DFT results

Formula	Case	Theory	Shortest C-Mo bond length between adsorbate and surface [Å]
benzene adsorbed on bare Mo(110)	molecular adsorbate, areal density 0.89 nm⁻²	rev-vdW-DF2	2.21